H elimination from adsorbed Rh(hfac)(CO)2, Rh(hfac)(CO)2* → Rh(CF3C(O)CC(CF3)O)(CO)2* + H*, on Rh(111) at an O precoverage of 7.6 nm⁻², 1.57 nm² cell, hfac: hexafluoroacetylacetonate / harmonic transition-state theory on rev-vdW-DF2 (remark: this method missed its lab check on clean surfaces' barriers; the layer has a lower arrangement that the search missed; the barrier may be too high, as the path starts above the reactants' lowest state; the surface itself rearranges; the layer rearranges into a higher form than its reference, and a lower one may exist; the search may have missed a lower arrangement of the layer; may be too fast, as any rise to the separated fragments isn't counted) / log10 γ (reaction probability per gas-phase collision with the surface, no blocking by the layer, 300 °C) -11.2
the reaction HCHO* → CH2* + O* on Mo(110) precovered with 4.5 N(CH3)2 per nm², 1.12 nm² cell / harmonic transition-state theory on r²SCAN+rVV10//rev-vdW-DF2 (remark: the same calculation in rev-vdW-DF2 missed its lab check on clean surfaces' barriers; the layer rearranges into a higher form than its reference, and a lower one may exist; any barrier to entering the layer is left out) / log10 γ (reaction probability per gas-phase collision with the surface, no blocking by the layer, 300 °C) 0.0
the reaction HCOOH* → HCOO* + H* on Ru(0001) precovered with 1.3 dmpd per nm², 1.59 nm² cell, dmpd: 2,4-dimethylpentadienyl / harmonic transition-state theory on r²SCAN+rVV10//rev-vdW-DF2 (remark: the same calculation in rev-vdW-DF2 missed its lab check on clean surfaces' barriers; any barrier to entering the layer is left out) / log10 γ (reaction probability per gas-phase collision with the surface, no blocking by the layer, 300 °C) 0.0
elementary reaction SiCl4* → SiCl3* + Cl* on Si-terminated MoSi2(112) (tetragonal phase) at a preadsorbed Si coverage of 16.9 nm⁻², simulation cell of 1.24 nm² in the surface plane / harmonic transition-state theory on rev-vdW-DF2 (remark: this method missed its lab check on clean surfaces' barriers; the layer has a lower arrangement that the search missed; the surface itself rearranges; counts from the reactant's rearranged layer; DFT didn't follow the whole path; may be too fast, as any rise to the separated fragments isn't counted) / log10 of the reaction probability per gas-surface collision at 300 °C -3.2
decomposition of surface-bound CH3OH to surface-bound CH2OH and H on Ir(111) with 2.9 coadsorbed PF3 per nm², simulation cell of 1.03 nm² in the surface plane / harmonic transition-state theory on RPBE//rev-vdW-DF2 (remark: any barrier to entering the layer is left out) / log10 γ (reaction probability per gas-phase collision with the surface, no blocking by the layer, 300 °C) -9.8